Al1 Ga3 P4 (P4̄3m), Re replacing Al, an ordered alloy; DFT (r2SCAN); nearest-neighbour Re–P distance, charge state -1 2.30 Å; distance of the Re atom from the lattice site, charge -1 0.09 Å